Calculations on α-Ni2SiO4 (010) (slab: large) with learned potential, on a structure that it relaxed and DFT didn't yield an OH adsorption energy from a machine learning potential (structure relaxed with that potential, not DFT) of 1.17 eV.
Calculations on the (011) surface of Ag3As2O7 (Pnma) (slab: large) with learned potential, on a structure that it relaxed and DFT didn't yield an OH adsorption energy from a machine learning potential (structure relaxed with that potential, not DFT) of 1.81 eV, an OOH adsorption energy from a machine learning potential (structure relaxed with that potential, not DFT) of 4.62 eV and a MLIP adsorption energy difference (OH minus OOH) on an MLIP-relaxed structure without DFT relaxation of -2.80 eV.
Calculations on Ni1 S1 Se1 (110) (Pmn21) with learned potential, on a structure that it relaxed and DFT didn't yield an OH adsorption energy from a machine learning potential (structure relaxed with that potential, not DFT) of 1.11 eV.
With learned potential, on a structure that it relaxed and DFT didn't, we obtain for the (100) surface of RhIr2S4 (C2/m) (slab: large) an OH adsorption energy from a machine learning potential (structure relaxed with that potential, not DFT) of 0.39 eV, an OOH adsorption energy from a machine learning potential (structure relaxed with that potential, not DFT) of 3.96 eV and a MLIP adsorption energy difference (OH minus OOH) on an MLIP-relaxed structure without DFT relaxation of -3.57 eV.